## CaZrCo4Si4 (C2/m), neutral Si-on-Co antisite (site 1 of 2), 30-atom cell
DFT-PBE results
density of states within about 0.4 eV of the Fermi energy: 0.575 states/eV per atom

## W<sub>2</sub>VSi<sub>6</sub> (Immm), (010) surface, 7.8 Å thick layer
DFT-r2SCAN results
remark: doubtful: it includes the strain energy of another functional's geometry
surface energy: 2.52 J/m2

## In3Ga3Se5Te (Cm)
MACE-MPA-0+D3(BJ) (machine-learned potential) results
isotropic shear modulus μ (Hill approximation): 17.04 GPa
polycrystalline Young's modulus (Hill): 42.91 GPa
Poisson's ratio from the Hill-averaged bulk and shear moduli: 0.259

## ZnCdO<sub>2</sub> (P3m1)
DFT (LDA) results
remark: doubtful: it includes the strain energy of another functional's geometry
E<sub>f</sub>: -1.31 eV per atom